DFT results

crystal, symmetry, method, result
NiAl3Rh4Mo8, I4/mmm, r2SCAN meta-GGA, theoretical density 9.391 g/cm3; mean nearest-neighbour distance 2.692 Å; unit-cell parameter a 5.427 Å; c-axis length 15.84 Å; mean bond length at the Al site for 12-fold coordination 2.759 Å; mean bond length at the Ni site for 12-fold coordination 2.743 Å
AgBi3Te4, I4/mmm, r2SCAN meta-GGA, theoretical density 8.089 g/cm3; mean nearest-neighbour distance 3.108 Å; unit-cell parameter a 6.397 Å; c-axis length 12.49 Å; mean bond length at the Bi site for 6-fold coordination 3.180 Å
Ta3IrRu3Al, I4mm, r2SCAN meta-GGA, theoretical density 14.46 g/cm3; mean nearest-neighbour distance 2.674 Å; unit-cell parameter a 4.295 Å; c-axis length 26.52 Å; mean bond length at the Ru site for 13-fold coordination 2.843 Å; mean bond length at the Ir site for 13-fold coordination 2.857 Å
Al8Co2Rh4PtRu, P2/m, r2SCAN meta-GGA, theoretical density 8.392 g/cm3; mean nearest-neighbour distance 2.507 Å; unit-cell parameter a 7.227 Å; b 4.176 Å; c-axis length 7.241 Å; lattice angle β of the conventional cell 109.4 degrees
MgHgGePbP4, I-4, r2SCAN meta-GGA, theoretical density 5.356 g/cm3; mean nearest-neighbour distance 2.427 Å; unit-cell parameter a 5.875 Å; c-axis length 11.29 Å; mean bond length at the Hg site for 4-fold coordination 2.557 Å; mean bond length at the Mg site for 4-fold coordination 2.554 Å
BiFe2Sb3F16, Cm, HSE06 hybrid DFT, theoretical density 4.860 g/cm3; mean nearest-neighbour distance 2.044 Å; unit-cell parameter a 11.59 Å; b 7.151 Å; c-axis length 9.746 Å; lattice angle β of the conventional cell 123.1 degrees
TiZrHfTe4Se2, Cm, r2SCAN+D3(BJ), theoretical density 6.500 g/cm3; mean nearest-neighbour distance 2.707 Å; unit-cell parameter a 14.49 Å; b 3.834 Å; c-axis length 9.590 Å; lattice angle β of the conventional cell 109.0 degrees
In3AlZn4La4, Pm, r2SCAN meta-GGA, theoretical density 6.618 g/cm3; mean nearest-neighbour distance 2.872 Å; unit-cell parameter a 7.811 Å; b 4.764 Å; c-axis length 8.016 Å; lattice angle β of the conventional cell 90.46 degrees